* tetragonal Si2GeN4 in No. 122: PET-MAD-S 1.6 (machine-learned potential) atomic volume 10 Å3/atom
* Fe2Ni in Cmme, (110) surface, 3.5 Å film: DFT-PBEsol mean nearest-neighbour distance 2.290 angstrom, separation of the closest pair of atoms 2.214 angstrom
* hexagonal ScHf3 in No. 194: PET-OMAD-S (machine-learned potential) formation enthalpy 0.0 eV atom⁻¹
* face-centered cubic iridium, Fe_Ir center, 1 in 27: revPBE (remark: doubtful: it includes the strain energy of another functional's geometry) energy of substitution -0.2 eV
* Hf3Zr3C5N in P31m: PET-MAD-S 1.6 (machine-learned potential) polycrystalline shear wave velocity 3.697 km/s, ΘD (elastic) 524.2 K
* Rh (metallic rhodium), slab model of the (111) surface, about 11 Å thick, with Ni for the outermost Rh: RPBE net spin moment 0.4 μB/atom
* tetragonal ordered Ta0.5Nb0.5Se4 (100) surface in No. 89, 18.0 Å film: DFT-PBE vacuum work function 5.3 eV
* orthorhombic NbW3Se8 in No. 25, V_Se^{0} center (site 1 of 4), 24-atom cell, from the pure elements: r2SCAN+rVV10 (remark: doubtful: it includes the strain energy of another functional's geometry) energy of formation 2.9 eV
* orthorhombic CaI2 (calcium diiodide) in No. 58, (001) surface, 6.8 Å film: DFT (LDA) electron affinity (EA) 2.7 eV
* LiYNCl in R3m, (11-20) surface, 3.5 Å film: MACE-MPA-0 (machine-learned potential) surface energy γ 0.9 J/m²
* MnP-type platinum monosilicide (100) surface, 5.6 Å film: DFT-PBEsol vacuum work function 5.1 eV [experiment: PtSi (Pnma): work function 5.4 eV (300 K)]
* monoclinic ordered Hf1.5Ti0.5NbN3 (100) surface in No. 12, 13.4 Å film: PET-OMAD-S (machine-learned potential) surface energy γ 1.2 J/m²
* tetragonal ZrNi4As2 (001) surface in No. 136, 5.6 Å film: DFT-PBEsol density of states N(E) averaged over approximately EF ± 0.2 eV 0.876 states/eV per atom
* monoclinic HfSiN2O in No. 8: MACE-MPA-0 (machine-learned potential) formation enthalpy -1.9 eV atom⁻¹
* tetragonal EuCo2Si2 (101) surface in No. 139, 10.9 Å film: DFT-PBE surface energy γ 1.8 J/m²
* orthorhombic NiCu2 in No. 71, V_Ni^{0} center, 27-atom cell: DFT (LDA) (remark: doubtful) density of states N(E) averaged over approximately EF ± 0.4 eV 0.762 states/eV per atom
* NbReS4, Ta_Nb center in a sheet, 16.7% Ta: DFT-PBEsol ionization energy 5.8 eV
* rhombohedral Li2IrReO6 in No. 148, V_Re^{0} center, 40-atom cell: revPBE total spin magnetic moment of the cell 5 μB, largest local spin magnetic moment μ_spin 0.717 μB
* orthorhombic PtSn4 (001) surface in No. 68, 9.8 Å film: DFT-PBEsol (remark: doubtful: it includes the strain energy of another functional's geometry) surface energy γ 0.8 J/m²
* trigonal SnGe5 in No. 156, Ge_i^{0} center, 24-atom cell, Ge-rich: PET-OMat-S (machine-learned potential) energy of formation 2.4 eV
* TiSb2 in I4/mcm, (101) surface, 4.3 Å film: DFT-r2SCAN vacuum work function 4.6 eV
* cubic Fe2HfO4 in No. 227: DFT-r2SCAN density of states N(E) averaged over approximately EF ± 0.4 eV 0.438 states/eV per atom, spin polarization P close to the Fermi level -99.87 %, largest local spin magnetic moment μ_spin 3.652 μB
* trigonal TiNbCN in No. 156, Mo_Ti center, 1 in 9: DFT (LDA) density of states N(E) averaged over approximately EF ± 0.4 eV 0.350 states/eV per atom
* orthorhombic MgZn2S2Se in No. 22: PET-OMat-S (machine-learned potential) atomic volume 22 Å3/atom
* monoclinic Na8TiSn3O12 in No. 5: MACE-MPA-0 (machine-learned potential) arithmetic mean of the Voigt and Reuss shear moduli 52.23 GPa, modulus of elasticity (Hill average) 129.0 GPa, highest Γ-point phonon frequency of the simulation cell 562.5 cm^-1, mixing energy relative to Na2TiO3 and Na2SnO3 in the C2/c structure 11.46 meV/atom, Poisson's ratio (Voigt–Reuss–Hill average) 0.234, longitudinal sound velocity vl (polycrystalline) 5.869 km/s
* trigonal ordered In0.5Ga0.5S0.25Se0.75 in No. 156, Pb_In center (next to 1 Ga and 3 S), 25% Pb: PBE+D3(BJ) average distance from the dopant site to its 4 nearest neighbors 2.817 angstrom, change in cell volume per atom 0.176 %
* zinc blende aluminium arsenide (110) surface, 6.1 Å film: HSE06@PBE computed lowest direct band-gap energy E_dir 1.252 eV [experiment: bulk AlAs (zincblende, F-43m): smallest direct gap 3.14 eV (300 K, transmission)]
* tetragonal ordered Hf0.8Zr0.2N in No. 139, O_N center (next to 2 Hf and 4 Zr), 10% O: DFT-r2SCAN unit cell dimension a 3.198 angstrom, c lattice constant 22.66 angstrom, average distance from the dopant site to its 6 nearest neighbors 2.287 angstrom, change in cell volume per atom -0.055 %
* α-Ga2O3 in R-3c, (10-11) surface, 4.1 Å film: HSE06@PBE ionization energy 8.4 eV
* monoclinic AgAu3As4O12 in No. 5: HSE06@PBE computed E_gap 2.9 eV
* monoclinic B4N3P (010) surface in No. 8, 6.8 Å film: MS2 computed E_gap 2.5 eV
* WMoO6 in Pm, neutral O vacancy (site 1 of 6), 32-atom cell: DFT-PBE (remark: doubtful) total spin magnetic moment of the cell 0.205 μB, largest local spin magnetic moment μ_spin 0.116 μB